Computed values

PBE0-D3(BJ) on r²SCAN+rVV10 geometries gives the reaction Si-C + HBr → Si-Br + H-C of one molecule with one Si-C bond in hydrogenated amorphous silicon-carbon alloy (a-SiC:H) with 42 at.% H (model composition Si40C44H60) (single typical site, bond length 1.92 Å, first shell of target Si: 4 C, of leaving C: 2 H and 2 Si, angles to the bond at C: 103°, 109°, 120°) (remark: barely checked against measurements; the glass is a bond-switching model; other bonds change too; probably about 0.2 eV too low, to judge by coupled cluster on molecules; the highest of 2 saddles; a higher saddle may lie on the way) a TS energy (relative to the isolated molecule and bare glass) of 3.09 eV and a barrier to reaction from the molecule's energetically most favourable state beside the bond of 0.35 eV.

r2SCAN predicts that MgZnO2 (Pmc21) with Ce on 6.25% of the Mg sites (1.3×10²¹ cm⁻³) (ordered alloy, periodic array of neutral dopants, at the undoped r2SCAN lattice, no spin-orbit coupling) (remark: not checked against measurements; dopant states pin the Fermi level, so the carrier count is an estimate) has a VBM shift upon doping, with host-core alignment of -0.051 eV, an unfolded spectral weight of the valence band maximum of 93 %, a cerium character of the valence band edge of 0.2 %, a minority-minus-majority spin splitting of the valence band maximum (VBM) of 0.001 eV, a host-core-aligned shift of the conduction band minimum (CBM) with doping of -0.028 eV and a fraction of spectral weight preserved at the conduction band edge of 93 %.

LAK on r²SCAN geometries predicts that an O atom (bonded to 3 In at 2.00 to 2.21 Å) in amorphous In-Zn mixed oxide with a molar In-to-Zn ratio of 5:1 (quenched structure 5, no defects) (remark: such values missed their lab check; a learned potential made the glass) has a ¹⁷O quadrupolar coupling constant C_Q of 4.05 MHz.

r²SCAN on HSE06 geometries gives In on Hf's site next to Zr on Hf's site in monoclinic HfO2 (P21/c) (charge 0, spin 1/2, about C1 symmetry) a combined contribution of all hafnium atoms to the net spin magnetisation of -0.03 electrons, a combined contribution of all indium atoms to the net spin magnetisation of 0.00 electrons, a combined contribution of all oxygen atoms to the net spin magnetisation of 1.03 electrons and a combined contribution of all zirconium atoms to the net spin magnetisation of 0.00 electrons.

optB88-vdW//rev-vdW-DF2 gives the reaction H2* + I* → HI* + H* on Al-terminated Al3Ta(110) precovered with 6.5 I per nm² (supercell area of 1.4 nm²) (remark: the same calculation in rev-vdW-DF2 missed its lab check on clean surfaces' barriers; the layer has a lower arrangement that the search missed; the layer rearranges into a higher form than its reference, and a lower one may exist; only an estimate, as no saddle converged) a change in transition-state energy from the clean surface, with both energies relative to the gas of 0.98 eV.

r²SCAN on HSE06 geometries predicts that a complex of an oxygen-site vacancy and a titanium-on-magnesium substitution in B1 MgO (charge 0, spin 1, about C4v symmetry, nucleus: O with 5 Mg at 2.08 to 2.12 Å and 1 Ti at 2.14 Å, 2.14 Å from the atom with the most spin, mean of 4 alike) (remark: in a test radical the isotropic part was over 25% off the all-electron value) has a ¹⁷O isotropic hyperfine coupling constant of -3.86 MHz and an anisotropic ¹⁷O hyperfine coupling constant b (A∥ = a + 2b) of -2.65 MHz.

r²SCAN on r²SCAN+rVV10 geometries predicts that one H2O molecule in amorphous ZrSiO4 (at one cell's lowest site, centred 2.28 Å from the nearest atom of the undisturbed glass, closest contact H to O 1.59 Å) (remark: not checked against measurements; a learned potential made the glass; bonds of the glass change; for the intact gas, which may also react with the glass) has a solution energy (relative to the free gas, negative if bound) of -0.91 eV.

r²SCAN+rVV10 predicts that the NbOI2-type HfOBr2 monolayer (lowest form kept from a search in a 1×1 cell, on the polar form's lattice, space group Pmma) (remark: not checked against measurements; it has no polar well; only roughly relaxed, and may have returned to the polar or another known form) has an energy referenced to the polar configuration of -13.00 meV per 8-atom cell, a magnitude of the potential step across it of 0.00 V and an out-of-plane distance Δz between the two surface atomic planes of 3.78 Å.

ωB97M-V/SMD//B3LYP-D4 predicts that the reaction HF + Zr(OH)3(OSiF3) → SiF4 + Zr(OH)4 in aqueous solution (1 mol dm⁻³ in pure water, undissociated forms, no explicit solvent) (remark: checked against only a few measurements; the continuum hydrates HF too weakly) has a ΔG of reaction (25 °C) of 14.1 kJ/mol and a ΔE_rxn (electronic) of 28.3 kJ/mol.

PBEsol ΔSCF on r²SCAN+rVV10 geometries predicts that a C atom (in C3H7O; bonded to H, O and 2 C) of reacted Ti(OiPr)4 (split into C9H21O3Ti (on Mo and O) and C3H7O (on Mo)) on Mo(110)-(2×1)-O (θ = 1/2, 3-fold hollow sites) (surface coverage 0.55 nm⁻²) (remark: not checked against measurements; other products may be lower) has a core-level C 1s binding-energy shift (relative to C bonded to H, O and 2 C in gaseous Ti(OiPr)4, after adding the adsorbate-free surface's work function) of -0.44 eV.

r2SCAN predicts that Ru on Ga's site in zinc-blende GaP (F-43m) (charge +1) (remark: such values missed their lab check, which had only other elements; one k-point can split like atoms by about 0.3 eV) has an initial-state EB(defective) − EB(pristine) for P 2p, averaged over 4 atoms 2.3 Å from the defect center of 0.68 eV, an initial-state EB(defective) − EB(pristine) for Ga 2p, averaged over 3 atoms 3.8 Å from the defect center of 0.29 eV and an initial-state EB(defective) − EB(pristine) for Ga 2p, averaged over 8 atoms 3.9 Å from the defect center of 0.28 eV.

HSE06 predicts that a tantalum interstitial in Si2CN4 (Aea2) (remark: a lower state may be missing; spin-orbit coupling matters here, and is left out; less sure for a partly filled d or f shell; the carriers may be the host's own; a charge may not be stable; the host's gap may be too narrow; this method missed its lab check) has a (−/3−) CTL above the VBM of 5.30 eV and a (−/3−) CTL below the CBM of 0.49 eV.

HSE06 gives a rhenium-on-gallium substitution in wurtzite GaN (charge +3, spin 1/2, about Cs symmetry, nucleus: N with 1 Re at 1.87 Å and 3 Ga at 2.05 to 2.11 Å, 1.87 Å from the atom with the most spin, mean of 2 alike) an isotropic part of the nitrogen-14 hyperfine tensor of -1.48 MHz, a ¹⁴N dipolar HFCC A_dip (A∥ = A_iso + 2A_dip) of 3.27 MHz, a ¹⁴N NQCC of -0.73 MHz, a ηQ of 0.65, a N↑ − N↓ in the atom's Voronoi cell of 0.048 electrons and a PAW-sphere p spin population of the atom of 0.018 electrons.

r²SCAN+rVV10 predicts that one Zn atom on free-standing monolayer 1H-WSe2 with O in place of one Se of the upper face (remark: not checked against measurements) has a ΔE‡ for downward passage through the sheet, relative to the landing site on the upper face of 4.09 eV and an energy barrier for penetration through the sheet from below, measured from the landing site of 3.88 eV.

harmonic transition-state theory on rev-vdW-DF2 gives dissociation of adsorbed Si2Cl6 into 2 SiCl3* on Si-terminated TaSi2(10-12) precovered with 6.5 CH3 nm⁻² (supercell area of 1.53 nm²) (remark: this method missed its lab check on clean surfaces' barriers; the surface itself rearranges; the barrier may be too low, as DFT didn't follow the whole path; may be too fast, as any rise to the separated fragments isn't counted) a lg(k_fwd/s⁻¹) at 200 °C of -6.4, a lg(k_fwd/s⁻¹) at 300 °C of -2.7, a lg(k_fwd/s⁻¹) at 400 °C of -0.2 and a log₁₀ of the reaction probability per gas-surface collision at 300 °C, without blocking by the layer of -16.0.

ωB97M-V//ωB97X-D3(BJ) predicts that the gas-phase protolysis RhCp(CO)2 + CH3CH2OH → Rh(CH3CH2O)(CO)2 + CpH (remark: this method missed its lab check on activation energies; the saddle lies below the separated products) has a ΔH‡ (298 K, singlet path, vs. separated reactants) of 103.2 kJ/mol.

RPBE predicts that a cluster of 2 Cu atoms on the bare IrO2(110) surface (most favorable adsorption geometry found, cluster unreacted with the surface) (remark: the same calculation in r2SCAN+rVV10 missed its lab check; the thin slab distorts) has an E_form per atom (vs. bulk metal) of 0.33 eV and an average energy per atom needed to remove all atoms of the cluster from the surface to vacuum as free atoms of 2.70 eV.

LAK on r²SCAN geometries predicts that a Zn atom (bonded to 4 O; 3.14 Å from the defect) at interstitial H (charge -1; as a hydroxyl; nearest metals Zn at 2.6 Å, In at 2.7 Å, Ga at 2.8 Å, In at 2.9 Å and In at 2.9 Å) in amorphous multicomponent oxide with In, Ga and Zn cations in a mole ratio of 5:1:6 (remark: such values missed their lab check; a learned potential made the glass; it may ionize in a larger cell; metals trap two of the electrons, and in HSE06 such forms are almost never as stable as charge +1) has an electric quadrupole interaction constant C_Q(⁶⁷Zn) of 11.2 MHz.

r²SCAN+rVV10 predicts that a C atom (in C5H5MgO3; bonded to H and 2 C; C-C 1.34 to 1.47 Å) of the adsorbed product of the step O-Mg(C5H5)* + O3 → O-Mg(C5H5O3)* (earlier: MgCp2 binds at O-H and loses Cp as CpH) on silanol-terminated SiO2 (α-cristobalite, (101) face) with 4.9 single ≡Si–OH sites per nm² (surface coverage 0.61 nm⁻²) (remark: the product may have lower forms) has a C–H bond length of 1.09 Å and a height relative to the topmost heavy atom of the surface before adsorption of 2.9 Å.

DD-RSH-CAM predicts that a tin-on-zinc substitution in ordered Mg0.5Zn0.5O (Pmc2_1) (atomically ordered alloy) (remark: a charge may not be stable) has a 0–0 transition energy for hole capture starting from charge state +1 of 4.31 eV, a relaxation energy for hole capture in charge state +1 of 0.98 eV, a mean phonon energy Eph for capture of a hole by the +1 charge state of 75 meV, a lower-bound Huang-Rhys factor for capture of a hole by the defect with charge +1 of 13.1, a classical barrier ΔEb for non-radiative hole capture in the +1 charge state of 2.83 eV and a luminescence band maximum for radiative capture of a hole by the defect with charge +1 of 3.33 eV.

B2GP-PLYP-D3(BJ)//ωB97X-D3(BJ) predicts that the gas-phase dissociation IrCp(NCMe) → IrCp + MeCN (NCMe: acetonitrile) (remark: not checked against measurements) has a dissociation energy at 0 K of 3.26 eV.

r²SCAN ΔSCF on HSE06+D3(BJ) geometries gives an added F atom (bonded to 3 W at 2.17 to 2.22 Å; 2.3 Å into the monolayer WSe2 from the interface) at a Se vacancy with added 2 F (charge 0; 1.3 Å into the monolayer WSe2 from the interface) in a stack of a-HfO2/1L-WSe2 heterostructure (remark: atoms' shifts narrowly missed their lab check; one small model of the interface) a F 1s binding energy referenced to the valence band maximum of monolayer WSe2, single-line calibrated of 685.72 eV.

DD-r²SCAN predicts that Ag on Zn's site in zinc-blende ZnS (F-43m) (in its lowest form at each charge) (remark: not checked against measurements) has a defect relaxation volume in charge state -1 at EF = E_VBM of 6.9 Å3, a V_rel (q = -1, EF = CBM) of -3.0 Å3, a biaxial strain coefficient of the formation energy ((001) plane, tensile strain positive) in charge state -1, Fermi energy at the valence-band maximum of -28 meV/% and a first derivative of the defect formation energy with respect to tensile strain, [110] uniaxial stress, q = -1, Fermi level pinned at the top of the valence band of -14 meV/%.

vdW-DF2 gives pyridine adsorbed on Pt(111), with a quarter layer of O in fcc hollows (2×2) (undissociated, 0.94 molecules/nm²) (remark: not checked against measurements; at best metastable, as a reacted form is lower in r2SCAN+rVV10) an Ead (negative values indicate attraction to the surface) of -0.98 eV.

RPBE predicts that an ordered alloy with Mo on 1 of 16 Cu sites in Cu (Fm-3m) (neutral Cu15Mo cell of symmetry Im-3m, in tension along [110], other stresses relaxed) (remark: not checked against measurements; earlier instabilities weren't tested) has an ideal strength in tension (first peak of the true stress vs. strain curve) of 3.98 GPa, a critical engineering strain εc at peak tensile stress of 6.8 % and a change in ideal tensile strength relative to the pure host of -10.2 %.

PBEsol on HSE06 geometries predicts that interstitial Ca in diamond cubic Si (Fd-3m) (charge 0, spin 1, about C3v symmetry) (remark: probably depends on the cell's size) has a combined contribution of all calcium atoms to the net spin magnetisation of 0.10 electrons and a combined contribution of all silicon atoms to the net spin magnetisation of 1.90 electrons.

HSE06 predicts that a tantalum interstitial in rhombohedral BaTiO3 (remark: the guest may have taken a host atom's site; this charge state isn't settled) has a d_min(Ta–O), q = +5 of 1.87 Å, a d_min(Ta–O), q = +4 of 1.90 Å and a d_min(Ta–O), q = +3 of 1.89 Å.

DD-PBE0 on HSE06 geometries gives titanium on a lattice site in C (Fd-3m) (charge +1, spin 1/2, about C1 symmetry, nucleus: C with 4 C at 1.52 to 1.55 Å, 3.86 Å from the atom with the most spin, the higher in isotropic coupling's size of 2 such) an isotropic HFCC for ¹³C of 13.8 MHz, a dipolar ¹³C hyperfine coupling constant T (A∥ = a_iso + 2T) of 4.37 MHz and a N↑ − N↓ in the atom's Voronoi cell of 0.030 electrons.

HSE06 predicts that a complex of interstitial oxygen and a gallium-on-aluminum substitution in alpha-Al2O3 (lowest-energy configuration for each charge state) (remark: the supercell may bias an open shell's anisotropy; not checked against measurements) has a thermodynamic transition level ε(+1/0) relative to the valence band maximum at a hydrostatic volumetric strain of -1.5% of 1.301 eV, a thermodynamic transition level ε(+1/0) relative to the valence band maximum at a hydrostatic volumetric strain of +1.5% of 1.393 eV, a defect level E(+1/0) − Ev, (001) biaxial strain of -2% of 1.204 eV, a defect level E(+1/0) − Ev, (001) biaxial strain of +2% of 1.222 eV, a thermodynamic transition level (+1/0) relative to the valence band maximum, uniaxial stress along [100] giving -1% strain, energetically preferred orientation of 1.319 eV and a thermodynamic transition level (+1/0) relative to the valence band maximum, uniaxial stress along [100] giving +1% strain, energetically preferred orientation of 1.337 eV.

rev-vdW-DF2 gives the decomposition of chemisorbed or physisorbed CHCHCHCHCH to surface-bound CHCHCHCHC and H on Al/Ru-terminated RuAl(110) a carbon-hydrogen distance in the activated complex (bond being broken) of 1.44 Å, a magnitude of the TS imaginary frequency with the slab atoms held fixed of 543 cm-1, a net atomic Bader charges summed over the adsorbate in the transition state of -1.24 e and a zero-point energy contribution to the forward activation barrier of -0.11 eV.

PBE0-D3(BJ)//ωB97X-D3(BJ) gives the gas-phase ligand exchange SiH2(CH2CH3)(N(CH3)2) + Zn(C2H5)2 → SiH(CH2CH3)2(N(CH3)2) + ZnH(C2H5) (remark: not checked against measurements) a ΔH‡ (298 K, singlet path, vs. separated reactants) of 70.6 kJ/mol.

RPBE ΔSCF on r²SCAN+rVV10 geometries gives a surface Ti atom (bonded to 7 Si, and to O of the adsorbate; 0.1 Å below the adsorbate-free surface's top heavy atom) beside reacted W(CO)6 (split into C6O5W (on Si and Ti) and O (on Si and Ti)) on bare C54-TiSi2(001) (coverage 0.64 per nm²) (remark: its lab check passed, but had no case like this; the thin slab distorts; the surface is metastable, as it has a lower form; other products may be lower) a binding energy offset of the titanium 2p3/2 photoemission peak from the substrate's own peak of 0.45 eV.